r2SCAN predicts that Ca2PdZn3Ge4 [P-4m2] has an absorptive part of the interband relative permittivity at 0.5 eV of 65, an absorptive part of the interband relative permittivity at 0.75 eV of 32, an absorptive part of the interband relative permittivity at 1 eV of 34, an absorptive part of the interband relative permittivity at 1.25 eV of 23, an absorptive part of the interband relative permittivity at 1.5 eV of 12 and an absorptive part of the interband relative permittivity at 2 eV of 14.
r2SCAN gives the strontium calcium germanide SrCaGe3 [Cmcm] an absorptive part of the interband relative permittivity at 0.5 eV of 17, an absorptive part of the interband relative permittivity at 0.75 eV of 19, an absorptive part of the interband relative permittivity at 1 eV of 16, an absorptive part of the interband relative permittivity at 1.25 eV of 18, an absorptive part of the interband relative permittivity at 1.5 eV of 15 and an absorptive part of the interband relative permittivity at 2 eV of 18.
r2SCAN predicts that MgPdIn4 intermetallic [Cmcm] has an absorptive part of the interband relative permittivity at 0.5 eV of 104, an absorptive part of the interband relative permittivity at 0.75 eV of 89, an absorptive part of the interband relative permittivity at 1 eV of 65, an absorptive part of the interband relative permittivity at 1.25 eV of 54, an absorptive part of the interband relative permittivity at 1.5 eV of 44 and an absorptive part of the interband relative permittivity at 2 eV of 29.
r2SCAN gives BaPd2InAl intermetallic [P4/nmm] an absorptive part of the interband relative permittivity at 3 eV of 5.4 and an absorptive part of the interband relative permittivity at 5 eV of 4.7.
r2SCAN gives La2Au4GaGe3 [P-4m2] an absorptive part of the interband relative permittivity at 0.5 eV of 47, an absorptive part of the interband relative permittivity at 0.75 eV of 34, an absorptive part of the interband relative permittivity at 1 eV of 23, an absorptive part of the interband relative permittivity at 1.25 eV of 16, an absorptive part of the interband relative permittivity at 1.5 eV of 15 and an absorptive part of the interband relative permittivity at 2 eV of 20.
r2SCAN gives NbRhPd2 intermetallic [P4/mmm] an absorptive part of the interband relative permittivity at 3 eV of 30 and an absorptive part of the interband relative permittivity at 5 eV of 7.0.
r2SCAN predicts that TmNi2Al3 intermetallic [P6/mmm] has an absorptive part of the interband relative permittivity at 3 eV of 12 and an absorptive part of the interband relative permittivity at 5 eV of 8.4.
r2SCAN predicts that Ti2NiC [Cmcm] has an absorptive part of the interband relative permittivity at 3 eV of 16 and an absorptive part of the interband relative permittivity at 5 eV of 11.
r2SCAN gives La5Rh2Ga5 intermetallic [C2/m] an absorptive part of the interband relative permittivity at 0.5 eV of 75, an absorptive part of the interband relative permittivity at 0.75 eV of 50, an absorptive part of the interband relative permittivity at 1 eV of 42, an absorptive part of the interband relative permittivity at 1.25 eV of 33, an absorptive part of the interband relative permittivity at 1.5 eV of 24 and an absorptive part of the interband relative permittivity at 2 eV of 17.
r2SCAN+rVV10 gives the barium rhodium arsenide BaRhAs [P2_13] an absorptive part of the interband relative permittivity at 3 eV of 8.2 and an absorptive part of the interband relative permittivity at 5 eV of 6.0.
r2SCAN predicts that the magnesium rhodium phosphide MgRhP [Pnma] has an absorptive part of the interband relative permittivity at 0.5 eV of 32, an absorptive part of the interband relative permittivity at 0.75 eV of 26, an absorptive part of the interband relative permittivity at 1 eV of 24, an absorptive part of the interband relative permittivity at 1.25 eV of 28, an absorptive part of the interband relative permittivity at 1.5 eV of 22 and an absorptive part of the interband relative permittivity at 2 eV of 10.
r2SCAN gives Ca5YIn6 intermetallic [Immm] an absorptive part of the interband relative permittivity at 0.5 eV of 37, an absorptive part of the interband relative permittivity at 0.75 eV of 22, an absorptive part of the interband relative permittivity at 1 eV of 16, an absorptive part of the interband relative permittivity at 1.25 eV of 15, an absorptive part of the interband relative permittivity at 1.5 eV of 19 and an absorptive part of the interband relative permittivity at 2 eV of 19.
r2SCAN gives HoIrIn [P-62m] an absorptive part of the interband relative permittivity at 0.5 eV of 71, an absorptive part of the interband relative permittivity at 0.75 eV of 69, an absorptive part of the interband relative permittivity at 1 eV of 36, an absorptive part of the interband relative permittivity at 1.25 eV of 28, an absorptive part of the interband relative permittivity at 1.5 eV of 25 and an absorptive part of the interband relative permittivity at 2 eV of 13.
r2SCAN gives Sc2Rh3Pt3 intermetallic [Pmmm] an absorptive part of the interband relative permittivity at 3 eV of 25 and an absorptive part of the interband relative permittivity at 5 eV of 8.7.
r2SCAN gives MgIn2Sn5 intermetallic [Imm2] an absorptive part of the interband relative permittivity at 3 eV of 7.8 and an absorptive part of the interband relative permittivity at 5 eV of 1.6.
r2SCAN gives the barium zinc germanide BaZn2Ge2 [I4/mmm] an absorptive part of the interband relative permittivity at 0.5 eV of 44, an absorptive part of the interband relative permittivity at 0.75 eV of 28, an absorptive part of the interband relative permittivity at 1 eV of 23, an absorptive part of the interband relative permittivity at 1.25 eV of 14, an absorptive part of the interband relative permittivity at 1.5 eV of 12 and an absorptive part of the interband relative permittivity at 2 eV of 11.
r2SCAN gives Hf3Au4Ge2 [P-62m] an absorptive part of the interband relative permittivity at 0.5 eV of 41, an absorptive part of the interband relative permittivity at 0.75 eV of 23, an absorptive part of the interband relative permittivity at 1 eV of 15, an absorptive part of the interband relative permittivity at 1.25 eV of 17, an absorptive part of the interband relative permittivity at 1.5 eV of 18 and an absorptive part of the interband relative permittivity at 2 eV of 16.
r2SCAN gives BaLaIn4 intermetallic [F-43m] an absorptive part of the interband relative permittivity at 0.5 eV of 60, an absorptive part of the interband relative permittivity at 0.75 eV of 59, an absorptive part of the interband relative permittivity at 1 eV of 54, an absorptive part of the interband relative permittivity at 1.25 eV of 40, an absorptive part of the interband relative permittivity at 1.5 eV of 24 and an absorptive part of the interband relative permittivity at 2 eV of 18.
r2SCAN gives Sc3ZnO [C2/m] an absorptive part of the interband relative permittivity at 3 eV of 8.2 and an absorptive part of the interband relative permittivity at 5 eV of 4.5.
r2SCAN predicts that the zirconium ruthenium antimonide Zr5RuSb3 [P6_3/mcm] has an absorptive part of the interband relative permittivity at 3 eV of 19 and an absorptive part of the interband relative permittivity at 5 eV of 12.
r2SCAN predicts that TaNb4Rh5 intermetallic [P4/mmm] has an absorptive part of the interband relative permittivity at 0.5 eV of 44, an absorptive part of the interband relative permittivity at 0.75 eV of 29, an absorptive part of the interband relative permittivity at 1 eV of 21, an absorptive part of the interband relative permittivity at 1.25 eV of 18, an absorptive part of the interband relative permittivity at 1.5 eV of 20 and an absorptive part of the interband relative permittivity at 2 eV of 36.
r2SCAN gives BaPd2Zn2 intermetallic [I4/mmm] an absorptive part of the interband relative permittivity at 0.5 eV of 55, an absorptive part of the interband relative permittivity at 0.75 eV of 64, an absorptive part of the interband relative permittivity at 1 eV of 45, an absorptive part of the interband relative permittivity at 1.25 eV of 22, an absorptive part of the interband relative permittivity at 1.5 eV of 14 and an absorptive part of the interband relative permittivity at 2 eV of 12.
r2SCAN predicts that Y3Ru2 [P63/m] has an absorptive part of the interband relative permittivity at 3 eV of 19 and an absorptive part of the interband relative permittivity at 5 eV of 5.9.
r2SCAN predicts that Mg2AgZn6 [C2/m] has an absorptive part of the interband relative permittivity at 3 eV of 11 and an absorptive part of the interband relative permittivity at 5 eV of 1.9.
r2SCAN gives TiCoIrGe [I-4m2] an absorptive part of the interband relative permittivity at 3 eV of 26 and an absorptive part of the interband relative permittivity at 5 eV of 9.4.
r2SCAN gives YMg4Ag2 [Cmmm] an absorptive part of the interband relative permittivity at 3 eV of 7.4 and an absorptive part of the interband relative permittivity at 5 eV of 2.2.
r2SCAN predicts that the nickel indium phosphide Ni8In2P [P4/mmm] has an absorptive part of the interband relative permittivity at 3 eV of 9.6 and an absorptive part of the interband relative permittivity at 5 eV of 6.9.
r2SCAN gives MgZrBi intermetallic [P4/nmm] an absorptive part of the interband relative permittivity at 3 eV of 20 and an absorptive part of the interband relative permittivity at 5 eV of 11.
r2SCAN gives Zr3Ag5 intermetallic [P4/mmm] an absorptive part of the interband relative permittivity at 0.5 eV of 102, an absorptive part of the interband relative permittivity at 0.75 eV of 70, an absorptive part of the interband relative permittivity at 1 eV of 50, an absorptive part of the interband relative permittivity at 1.25 eV of 39, an absorptive part of the interband relative permittivity at 1.5 eV of 31 and an absorptive part of the interband relative permittivity at 2 eV of 22.
r2SCAN predicts that ThHg2Cd intermetallic [Fm-3m] has an absorptive part of the interband relative permittivity at 3 eV of 14 and an absorptive part of the interband relative permittivity at 5 eV of 5.4.
r2SCAN gives the titanium ruthenium antimonide Ti4Ru7Sb6 [Im-3m] an absorptive part of the interband relative permittivity at 0.5 eV of 32, an absorptive part of the interband relative permittivity at 0.75 eV of 43, an absorptive part of the interband relative permittivity at 1 eV of 24, an absorptive part of the interband relative permittivity at 1.25 eV of 26, an absorptive part of the interband relative permittivity at 1.5 eV of 35 and an absorptive part of the interband relative permittivity at 2 eV of 26.
r2SCAN predicts that LaPd2Sn2 intermetallic [P4/nmm] has an absorptive part of the interband relative permittivity at 3 eV of 9.1 and an absorptive part of the interband relative permittivity at 5 eV of 7.4.